Simulation summary

transition-state theory with Eckart tunneling on r2SCAN-D4//ωB97X-D3(BJ) predicts that the formation of WF5 and CH3F from WF6 and CH3 via gas-phase abstraction (remark: not checked against measurements; strong spin-orbit coupling is left out) has a base-10 logarithm of the limiting high-pressure rate constant k_∞ in cm³ molecule⁻¹ s⁻¹ at 100 °C of -19.6, a base-10 logarithm of the limiting high-pressure rate constant k_∞ in cm³ molecule⁻¹ s⁻¹ at 200 °C of -17.3, a base-10 logarithm of the limiting high-pressure rate constant k_∞ in cm³ molecule⁻¹ s⁻¹ at 300 °C of -16.0 and a base-10 logarithm of the limiting high-pressure rate constant k_∞ in cm³ molecule⁻¹ s⁻¹ at 400 °C of -15.2.
transition-state theory with Eckart tunneling on PBE0-D3(BJ)//ωB97X-D3(BJ) gives the gas-phase ligand exchange MoF6 + Zn(C2H5)2 → Mo(C2H5)F5 + Zn(C2H5)F (remark: not checked against measurements) a base-10 logarithm of the limiting high-pressure rate constant k_∞ in cm³ molecule⁻¹ s⁻¹ at 100 °C of -20.5, a base-10 logarithm of the limiting high-pressure rate constant k_∞ in cm³ molecule⁻¹ s⁻¹ at 200 °C of -19.4, a base-10 logarithm of the limiting high-pressure rate constant k_∞ in cm³ molecule⁻¹ s⁻¹ at 300 °C of -18.7 and a base-10 logarithm of the limiting high-pressure rate constant k_∞ in cm³ molecule⁻¹ s⁻¹ at 400 °C of -18.1.
transition-state theory with Eckart tunneling on ωB97M-V//ωB97X-D3(BJ) gives the bimolecular gas-phase addition step SiH2Cl2 + WOCl4 → W(SiH2ClO)Cl5 (remark: not checked against measurements; may be far slower at low pressure) a base-10 logarithm of the limiting high-pressure rate constant k_∞ in cm³ molecule⁻¹ s⁻¹ at 100 °C of -28.7, a base-10 logarithm of the limiting high-pressure rate constant k_∞ in cm³ molecule⁻¹ s⁻¹ at 200 °C of -25.9, a base-10 logarithm of the limiting high-pressure rate constant k_∞ in cm³ molecule⁻¹ s⁻¹ at 300 °C of -24.0 and a base-10 logarithm of the limiting high-pressure rate constant k_∞ in cm³ molecule⁻¹ s⁻¹ at 400 °C of -22.6.
transition-state theory with Eckart tunneling on PBE0-D3(BJ)//ωB97X-D3(BJ) gives the gas-phase reaction SiCl3(CH2CH2CH3) + SiH(OSiH3)3 → Si(OSiH3)3(SiCl2(CH2CH2CH3)) + HCl (second reactant: a molecular model of a hydride; surface modeled: silica) (remark: not checked against measurements) a base-10 logarithm of the limiting high-pressure rate constant k_∞ in cm³ molecule⁻¹ s⁻¹ at 100 °C of -46.4, a base-10 logarithm of the limiting high-pressure rate constant k_∞ in cm³ molecule⁻¹ s⁻¹ at 200 °C of -40.0, a base-10 logarithm of the limiting high-pressure rate constant k_∞ in cm³ molecule⁻¹ s⁻¹ at 300 °C of -35.7 and a base-10 logarithm of the limiting high-pressure rate constant k_∞ in cm³ molecule⁻¹ s⁻¹ at 400 °C of -32.7.